{"formula": "SrCaTe₄ (100)", "sg": "P4/nbm, No. 125", "case": "t_film = 13.7 Å", "xc": "LDA", "ionization potential [eV]": 4.82}
{"formula": "Y₃ScC₂Se₂ (112̄0)", "sg": "P3m1, No. 156", "case": "t_film = 9.1 Å", "xc": "HISS", "ionization potential [eV]": 4.30}
{"formula": "N₂S₃Cl₂", "sg": "P2₁, No. 4", "case": "atomically thin sheet, 2-layer slab", "xc": "LDA", "remark": "doubtful", "ionization potential [eV]": 5.94}
{"formula": "Ca3W2N6", "sg": "I4/mmm", "case": "(101) surface, 3.8 Å film", "xc": "HISS+SOC", "remark": "doubtful: this k-mesh is coarse for a metal", "ionization potential [eV]": 5.51}
{"formula": "InGa4P4As", "sg": "Cm", "case": "(010) surface, 5.9 Å film", "xc": "GGA-PBEsol", "ionization potential [eV]": 5.30}
{"formula": "InAl₄PAs₄ (010)", "sg": "Cm, No. 8", "case": "t_film = 6.1 Å", "xc": "HSE", "ionization potential [eV]": 5.80}
{"formula": "Li₂ZnSiS₄ (100)", "sg": "I4̄, No. 82", "case": "t_film = 5.5 Å", "xc": "HISS", "ionization potential [eV]": 6.86}
{"formula": "YNbO₄ (010)", "sg": "P2/c, No. 13", "case": "t_film = 10.8 Å", "xc": "HSEsol", "ionization potential [eV]": 8.18}
{"formula": "HgSnS (112̄0)", "sg": "P3m1, No. 156", "case": "t_film = 5.9 Å", "xc": "HSE", "ionization potential [eV]": 5.06}
{"formula": "In2SeS", "case": "sheet", "xc": "WC", "ionization potential [eV]": 6.10}
{"formula": "BaCaZnAs₂ (110)", "sg": "Cmc2₁, No. 36", "case": "t_film = 4.2 Å", "xc": "TM", "ionization potential [eV]": 3.29}
{"formula": "Cs₂KI₃", "case": "(112̄0)-oriented film, parent-cubic {110} orientation, thickness of about 10 Å, with replacement of the outermost cesium by rubidium", "xc": "GGA-PBEsol", "ionization potential [eV]": 5.35}
{"formula": "CuC₄NH₃I", "sg": "P1̄, No. 2", "case": "atomically thin sheet, 2-layer slab", "xc": "mBEEF", "ionization potential [eV]": 4.58}
{"formula": "BaMgBiH (100)", "sg": "P4/nmm, No. 129", "case": "t_film = 7.1 Å", "xc": "GGA-PBEsol", "ionization potential [eV]": 3.48}
{"formula": "KLaS₂ (112̄0)", "sg": "R3̄m, No. 166", "case": "t_film = 6.4 Å", "xc": "r²SCAN+D3(BJ)-ATM", "ionization potential [eV]": 4.29}
{"formula": "Li₂AcBS₄ (100)", "sg": "I4̄2m, No. 121", "case": "t_film = 6.3 Å", "xc": "r²SCAN+D3(BJ)-ATM", "ionization potential [eV]": 6.21}